CeNaP$_2$O$_7$ in Pnma by r²SCAN+U -> hole effective mass along b 37 m_0
MgTiNi2Sb2 in I-42d, No. 122 by DFT-r2SCAN -> valence-band hole effective mass within the ab plane 0.85 m_0, m$_h$* (∥ c) 0.84 m_0